Calculated properties

Zn4Zr5Sc [P4/mmm]; PET-MAD-S 1.6 (machine-learned potential) (remark: doubtful: it relaxed to a cell whose proportions differ from the given one's by over 8%); volume per atom 19.5 Å³ per atom
FePdOTe [P4/nmm]; DFT-PBEsol; volume per atom 15.5 Å³ per atom
TaAsSe [Immm]; TM; volume per atom 18.5 Å³ per atom
CoTa4Zr [P4/mmm]; DFT-PBEsol; volume per atom 17.0 Å³ per atom